| crystal | symmetry | system | observed | method | result |
|---|---|---|---|---|---|
| GaSc3N | Pm-3m | - | - | r²SCAN+rVV10 | mass density 4.38 g/cm³; E_compound − E_competing phases -82 meV atom⁻¹; cohesive energy per atom 5.42 eV/atom; N(EF) 0.43 per eV per atom |
| Ti4O | P312 | - | - | r²SCAN | mass density 4.80 g/cm³; cohesive energy per atom 5.52 eV/atom; N(EF) 0.674 per eV per atom |
| W2CuTbO8 | P-1 | - | - | r²SCAN | mass density 8.04 g/cm³; E_compound − E_competing phases 19 meV atom⁻¹ |
| Al2Hf6N | Fm-3m | - | - | PBEsol | mass density 11.56 g/cm³; E_compound − E_competing phases 89 meV atom⁻¹; N(EF) 1.00 per eV per atom |
| Pt8Sc | I4/mmm | - | - | r²SCAN | mass density 19.13 g/cm³; E_compound − E_competing phases -16 meV atom⁻¹; cohesive energy per atom 6.01 eV/atom; N(EF) 1.04 per eV per atom |
| beta-diindium trisulfide | - | without spin polarization | In2S3 (I41/amd): density = 4.63 g/cm³, cohesive energy = 3.45 eV per atom (heats of formation) | r²SCAN+rVV10 | mass density 4.56 g/cm³; cohesive energy per atom 3.66 eV/atom |
| Bi2MnTe4 | R-3m | - | - | r²SCAN+rVV10 | mass density 7.30 g/cm³; E_compound − E_competing phases 12 meV atom⁻¹; cohesive energy per atom 2.99 eV/atom |
| GaZnCuSe3 | Cm | - | - | r²SCAN | mass density 5.44 g/cm³; E_compound − E_competing phases 15 meV atom⁻¹; cohesive energy per atom 3.28 eV/atom |
| Ga24Zn24PO24N23 | Cm | - | - | r²SCAN | mass density 5.82 g/cm³; E_compound − E_competing phases 93 meV atom⁻¹; cohesive energy per atom 4.03 eV/atom |
| Sn12FePb3Te16 | R3m | - | - | r²SCAN+rVV10 | mass density 6.81 g/cm³; E_compound − E_competing phases 29 meV atom⁻¹; cohesive energy per atom 3.28 eV/atom; N(EF) 0.00 per eV per atom |
| Ge2VO6 | C2/c | - | - | r²SCAN+U | mass density 4.28 g/cm³; E_compound − E_competing phases 97 meV atom⁻¹ |
| ReV2 | P-3m1 | - | - | r²SCAN | mass density 11.73 g/cm³; E_compound − E_competing phases 19 meV atom⁻¹; cohesive energy per atom 6.00 eV/atom; N(EF) 0.54 per eV per atom |
| Ca4Zr3V8TcO32 | Fmm2 | - | - | r²SCAN | mass density 4.00 g/cm³; E_compound − E_competing phases 39 meV atom⁻¹; cohesive energy per atom 6.22 eV/atom |
| La2YO3 | P-3m1 | - | - | r²SCAN | mass density 7.19 g/cm³; E_compound − E_competing phases 65 meV atom⁻¹; cohesive energy per atom 6.50 eV/atom; N(EF) 0.48 per eV per atom |
| W2Ti2Ba5O15 | P-3m1 | - | - | r²SCAN | mass density 7.09 g/cm³; E_compound − E_competing phases 2 meV atom⁻¹; cohesive energy per atom 6.37 eV/atom |
| Tc2PaY | Fm-3m | - | - | r²SCAN | mass density 10.75 g/cm³; E_compound − E_competing phases 156 meV atom⁻¹; cohesive energy per atom 5.89 eV/atom; N(EF) 0.66 per eV per atom |
| NbTe16Se7O56 | Cm | - | - | HSE06+D3 | mass density 4.94 g/cm³; E_compound − E_competing phases 62 meV atom⁻¹ |
| ZrK2Te3 | P2_1/c | - | - | r²SCAN+rVV10 | mass density 4.28 g/cm³; E_compound − E_competing phases 10 meV atom⁻¹; cohesive energy per atom 3.75 eV/atom |
| OsNd6O12 | R-3 | - | - | r²SCAN | mass density 7.19 g/cm³; E_compound − E_competing phases -6 meV atom⁻¹ |
| CuLiSe2 | Pnnm | - | - | r²SCAN+rVV10 | mass density 5.07 g/cm³; E_compound − E_competing phases 40 meV atom⁻¹; cohesive energy per atom 3.38 eV/atom |
| AgZnInSe3 | C2221 | - | - | r²SCAN | mass density 5.56 g/cm³; E_compound − E_competing phases 16 meV atom⁻¹; cohesive energy per atom 3.01 eV/atom |
| Sc3Cu4Si4 | Immm | - | - | r²SCAN | mass density 5.08 g/cm³; E_compound − E_competing phases -33 meV atom⁻¹; cohesive energy per atom 4.86 eV/atom; N(EF) 0.20 per eV per atom |
| full-Heusler TiFe2Si | - | - | - | r²SCAN | mass density 6.93 g/cm³; E_compound − E_competing phases -37 meV atom⁻¹; cohesive energy per atom 5.20 eV/atom |
| Cd3Hg8CuTe12 | P1 | - | - | r²SCAN+rVV10 | mass density 7.28 g/cm³; E_compound − E_competing phases 13 meV atom⁻¹; cohesive energy per atom 2.07 eV/atom; N(EF) 0.21 per eV per atom |
| Sr3B2S6 | C2/c | - | - | r²SCAN+rVV10 | mass density 3.13 g/cm³; E_compound − E_competing phases -11 meV atom⁻¹; cohesive energy per atom 4.96 eV/atom |
| Ba3Mn2RuO9 | R-3m | - | - | r²SCAN | mass density 6.39 g/cm³; E_compound − E_competing phases 35 meV atom⁻¹; cohesive energy per atom 5.36 eV/atom |
| CuHf2As | P2_1/m | - | - | r²SCAN+rVV10 | mass density 11.96 g/cm³; E_compound − E_competing phases 7 meV atom⁻¹; cohesive energy per atom 5.86 eV/atom; N(EF) 0.51 per eV per atom |
| Pd3Se2 | R32 | - | - | r²SCAN+rVV10 | mass density 8.52 g/cm³; E_compound − E_competing phases 26 meV atom⁻¹; cohesive energy per atom 4.05 eV/atom; N(EF) 0.37 per eV per atom |
| NaCa8Mn15Sb16 | Cm | - | - | r²SCAN+rVV10 | mass density 4.94 g/cm³; E_compound − E_competing phases 18 meV atom⁻¹; cohesive energy per atom 3.51 eV/atom; N(EF) 0.14 per eV per atom |
| SnGe7 | P-43m | - | - | r²SCAN | mass density 5.35 g/cm³; E_compound − E_competing phases 35 meV atom⁻¹; cohesive energy per atom 3.77 eV/atom; N(EF) 0.01 per eV per atom |
| NiAl24B7N32 | P1 | - | - | r²SCAN | mass density 3.28 g/cm³; E_compound − E_competing phases 218 meV atom⁻¹; cohesive energy per atom 5.80 eV/atom |
| CuBSeS | I2_12_12_1 | - | - | r²SCAN | mass density 4.99 g/cm³; E_compound − E_competing phases 37 meV atom⁻¹; cohesive energy per atom 4.20 eV/atom |